First-principles data

Compound  Space group  Method  Remark  Highest zone-center phonon frequency [cm-1]
Ni2CuIn  I4/mmm, no. 139  PBEsol  without LO-TO splitting  253